Calculated properties

When Ru thermal ALD on Ru(0001) with Ru(CO)₅ as the precursor and NH₃ as the co-reactant (doses: 10 Pa for 2 s then 100 Pa for 10 s, with 5 s purges) is calculated with a mean-field microkinetic model on optB88-vdW//rev-vdW-DF2 (worse than guessing on published processes) (remark: this model missed its lab check; the model has no sink for the precursor's carbon, so any that stays limits growth; unlimited, CVD-like growth from an endless supply of gas, with solid C favoured), the net Ru growth per cycle at 200 °C is 4700 atoms/nm².